formula; case; method; remark; result
InGaZnO₄ in the amorphous phase; "In atom (bonded to 5 O; 2.64 Å from the defect) at an O vacancy (charge 0; the missing O was bonded to 3 In and 1 Zn; nearest metals In at 1.7 Å, Zn at 1.7 Å, In at 2.3 Å, In at 2.6 Å and Ga at 3.6 Å)"; HSE06 on r2SCAN geometries; "such values missed their lab check, which had only other elements; a learned potential made the glass"; C_Q(¹¹⁵In) 297 MHz
amorphous In-Ga-Zn oxide (In:Ga:Zn = 2:1:1); "In atom (bonded to 5 O; 3.91 Å from the defect) at interstitial H (charge -1; as a hydroxyl; nearest metals In at 2.8 Å, In at 2.8 Å, In at 2.9 Å, In at 3.0 Å and In at 3.1 Å)"; DFT-r2SCAN; "such values missed their lab check, which had only other elements; a learned potential made the glass; it may ionize in a larger cell; metals trap two of the electrons, and in HSE06 such forms are almost never as stable as charge +1; includes a lasting rearrangement of the glass"; "C_Q(¹¹⁵In) 197 MHz; EFG asymmetry parameter η 0.60"